Computed values

MS2 run on high cristobalite (SiO2) finished: average electron effective mass = 0.58 m₀ [measured: SiO2 (amorphous): electron mass 0.5 m_e (film, tunnelling effective mass, thermally grown thin oxide, Fowler-Nordheim tunnelling)]
PBE run on ordered In0.5Al0.5N (Pna2_1) finished: hole effective mass (harmonic mean over directions) = 0.478 m₀
GFN1-xTB (tight binding) run on ordered W0.25Mo0.75S1.5Se0.5 (Pm), +0.5% uniaxial strain parallel to [010] (remark: doubtful: it relaxed to a cell whose proportions differ from the given one's by over 8%) finished: hole effective mass (harmonic mean over directions) = 0.960 m₀, strain energy Es = 0.206 meV per atom, tension-positive uniaxial stress = 0.737 GPa
PBEsol run on cubic PbHfO3 (Pm-3m), at 5 GPa finished: modulus of rigidity (Hill average) = 95.78 GPa, polycrystalline Young's modulus (Hill) = 247.4 GPa, C12 = 101.8 GPa, C44 = 72.44 GPa, νH = 0.292